RbPdF$_6$ in R$\bar{3}$m, #166 | r2SCAN+rVV10 | volume: 15.2 Å³/atom
PrZnSbO(101) slab in P4/nmm, #129, 3.7 Å thin film | hybrid DFT (HSE06) (remark: doubtful) | electron affinity: 2.28 eV
ZrPd$_2$Si$_2$ in Cmc2$_1$, #36, neutral vacancy on the silicon sublattice (VSi) (5-fold site), 30-atom host supercell, chemical potentials taken from the elemental phases | r2SCAN+D3(BJ)-ATM | defect formation energy: 2.19 eV
MgZnSi$_2$P$_4$ in I$\bar{4}$, #82, arsenic incorporated on the phosphorus sublattice (AsP), 1-in-16 replacement | BEEF-vdW (remark: doubtful: it includes the strain energy of another functional's geometry) | substitution energy: 0.37 eV
Nb2MoRu4Ag in P4/mmm, neutral Ag vacancy, 32-atom cell | DFT-PBEsol | density of states within about 0.4 eV of the Fermi level: 0.788 states/eV per atom
SrV$_3$O$_8$ in C2/m, #12 | DFT (r2SCAN) | net moment: 0.08 μB/atom
RbCoF$_3$ in P4/mmm, #123, iron incorporated on the cobalt sublattice (FeCo), 1-in-6 replacement | DFT-PBEsol | substitution energy: -0.88 eV
MgSnN$_2$, (100) film, ~9 Å thick ({10-10} of the parent hexagonal lattice), outermost Sn replaced by Ge | DFT-PBEsol | mean distance to the nearest neighbour: 1.940 Å | height between the outermost atoms: 6.771 Å | distance from a replaced site to the nearest atom of the rest of the film: 1.762 Å
Y$_2$CoPtC in P4/mmm, #123, zinc incorporated on the cobalt sublattice (ZnCo), 1-in-6 replacement | DFT (r2SCAN) | substitution energy: 0.81 eV
LaScGa$_2$ in P4/mmm, #123, barium incorporated on the lanthanum sublattice (BaLa), 1-in-8 replacement | DFT (r2SCAN) | density of states within about 0.4 eV of the Fermi level: 0.601 states/eV per atom
ScBiSe$_3$ in R3m, #160, titanium incorporated on the scandium sublattice (TiSc), x_Ti = 25% | HSE06+D3(BJ) (remark: doubtful: the run may have ended in a false, metastable or unconverged electronic or spin state) | calculated widest gap near the Fermi level: 0.645 eV | calculated gap between filled and empty levels: 0.000 eV
CdHg$_2$Se$_3$(010) slab in Cc, #9, 13.0 Å thin film | HISS | calculated band gap: 1.46 eV